Calculated properties

Sc2NBr in P63/mmc was studied in DFT-r2SCAN (remark: the crystal is unstable), where its energy given off on taking up solid Mg equals 2.66 eV per atom.